| Formula | Case | Method | Remark | Energy change on ligand uptake [eV] |
|---|---|---|---|---|
| β-ZrF4(100) with one added ZrF4 unit | reaction Zr(OH)2* + F* + H2O(g) → Zr(OH)3* + HF(g) at the added Zr atom (originally bonded to 6 F), 1.54 nm² cell | HSE06-D3(BJ)//r2SCAN+rVV10 | not checked against measurements | 0.30 |
| fluorinated (-111)-oriented slab of monoclinic HfO2 with 18.3 × 10¹⁴ fluorine atoms per cm² | reaction Hf(hfac)2* + F* + Hhfac(g) → Hf(hfac)3* + HF(g) at a top Hf atom (originally bonded to 6 F; already out on the surface, 6.3 Å from its lattice site), surface: rebuilt, cell area: 1.31 nm² | RPBE//r2SCAN+rVV10 | not checked against measurements; crowded by its periodic images; the surface has many rebuilt forms, and lower ones may exist; the surface is metastable, as it has a lower form | 1.98 |
| GaN(0001), with three F for every four top Ga atoms | reaction Ga(OCH3)2* + F* + CH3OH(g) → Ga(OCH3)3* + HF(g) at a top Ga atom (originally bonded to 3 N and 3 F), 1.40 nm² cell | RPBE//r2SCAN+rVV10 | not checked against measurements; a state may be metastable; the polar slab has an unscreened field | 0.21 |
| (10-14) surface of MnCl2 | reaction Mn(CH3COO)* + Cl* + CH3COOH(g) → Mn(CH3COO)2* + HCl(g) at a top Mn atom (originally bonded to 5 Cl), 1.58 nm² surface cell | HSE06-D3(BJ)//r2SCAN+rVV10 | not checked against measurements | 0.26 |